Calculated properties

When ordered Cd0.25Zn0.75Se (space group P-43m) is calculated with G0W0@r2SCAN (with r2SCAN's spin-orbit coupling added), the computed smallest direct gap from G0W0 with spin-orbit coupling is 2.25 eV and the computed ΔE_g (direct minus fundamental, SOC-corrected G0W0) is 0.00 eV.
We ran G0W0@r2SCAN (with r2SCAN's spin-orbit coupling added) on BiRbSiS4 (space group P21/c) and found that its computed smallest direct gap from G0W0 with spin-orbit coupling is 2.95 eV and its computed ΔE_g (direct minus fundamental, SOC-corrected G0W0) is 0.12 eV.
When MgSr3Se4 (space group P4/mmm) is calculated with G0W0@r2SCAN (with r2SCAN's spin-orbit coupling added), the computed smallest direct gap from G0W0 with spin-orbit coupling is 3.46 eV and the computed ΔE_g (direct minus fundamental, SOC-corrected G0W0) is 0.00 eV.
When ZnK2Se2 (space group Ibam) is calculated with G0W0@r2SCAN (with r2SCAN's spin-orbit coupling added), the computed smallest direct gap from G0W0 with spin-orbit coupling is 3.91 eV and the computed ΔE_g (direct minus fundamental, SOC-corrected G0W0) is 0.00 eV.